Computed values

| crystal | space group | case | functional | q_Bader(Rh) [e] | atomic magnetic moment of rhodium [μ_B] | relaxation volume [Å³] | minimum Rh-N distance [Å] |
|---|---|---|---|---|---|---|---|
| V2N | P-31m | vanadium-site Rh | r2SCAN | -0.39 | 0 | 2.4 | 2.01 |